monoclinic Y2NiCoO6 in P2_1/c, monoclinic / r2SCAN / site-averaged Ni spin moment (incl. induced contributions): 1.76 μ_B / site-averaged Co spin moment (incl. induced contributions): 1.24 μ_B
monoclinic CoRhTe4 in P2_1/c, monoclinic / r2SCAN / site-averaged Co spin moment (incl. induced contributions): 1.85 μ_B
tetragonal Co2ZnIn5 in P4_2/m, tetragonal / r2SCAN / site-averaged Co spin moment (incl. induced contributions): 0.50 μ_B
cubic YNi4Ag in F-43m, cubic / r2SCAN / site-averaged Ni spin moment (incl. induced contributions): 0.35 μ_B
tetragonal Co2ZnGa5 in P4_2/m, tetragonal / r2SCAN / site-averaged Co spin moment (incl. induced contributions): 0.44 μ_B
monoclinic Fe(SeO3)2 in P2_1/c, monoclinic / r²SCAN+U / site-averaged Fe spin moment (incl. induced contributions): 4 μ_B
elpasolite Rb2KFeF6 / r²SCAN+U / site-averaged Fe spin moment (incl. induced contributions): 5 μ_B
tetragonal Sr4CaCr2O6S2 in P-4m2, tetragonal / r2SCAN / site-averaged Cr spin moment (incl. induced contributions): 3 μ_B
orthorhombic ZrFeSi in Pnma, orthorhombic / r2SCAN / site-averaged Fe spin moment (incl. induced contributions): 2.02 μ_B
Cu3Ni3Se8 in R-3m / r2SCAN / site-averaged Ni spin moment (incl. induced contributions): 0.56 μ_B
triclinic Mn(O2)F4 in P-1, triclinic / r2SCAN / site-averaged Mn spin moment (incl. induced contributions): 4.98 μ_B
VO(SeO3) in P21/c / r²SCAN+U / site-averaged V spin moment (incl. induced contributions): 1 μ_B